Simulation summary

Task: estimate the HSE06 result for a 2D form of Ge2Bi2S5 [P-3m1, trigonal] (1 monolayer).
Answer: calculated band gap 1.14 eV

Task: estimate the rVV10 result for the neutral V(Ga) defect in GaAlSeS [P-3m1, trigonal] (32-atom cell, chemical potentials of the pure elements) (remark: doubtful).
Answer: defect formation energy 1.35 eV